First-principles data

When thermal atomic layer deposition of Rh on Rh(211) from Rh(CH2CHCH2)(CO)2 and O3, with Rh(CH2CHCH2)(CO)2 dosed first (doses: 10 Pa for 2 s then 100 Pa for 10 s, with 5 s purges) is calculated with a mean-field microkinetic model on RPBE//rev-vdW-DF2 (worse than guessing on published processes) (remark: this model missed its lab check; every site acts as a step edge in the model; the precursor already loosens a ligand as it lands; the model has no sink for the precursor's carbon, so any that stays limits growth; saturation is unsure, as dense layers rebuild the surface; self-limited growth; the outcome rests on a by-product's vapour pressure, which is very unsure; growth that counts as self-limited may still rise with the dose), the net Rh loading per cycle at T = 400 °C is 12 atoms/nm².
When thermal ALD of RhSi on Si-terminated MnP-type RhSi(011) (axes b < a < c) from Rh(acac)(CO)2, then SiH4 (doses: 10 Pa for 2 s then 100 Pa for 10 s, with 5 s purges, acac: acetylacetonate) is calculated with a mean-field microkinetic model on r2SCAN+rVV10//rev-vdW-DF2 (worse than guessing on published processes) (remark: this model missed its lab check; growth from the precursor alone may be false; the precursor already loosens a ligand as it lands; the model has no sink for the precursor's carbon, so any that stays limits growth; saturation is unsure, as dense layers rebuild the surface; no growth of RhSi, with solid SiC favoured; that may be false, as this functional puts deposition too far uphill), the net Rh loading per cycle at T = 100 °C is 0.00 atoms/nm² and the net Si loading per cycle at T = 100 °C is 0.00 atoms/nm².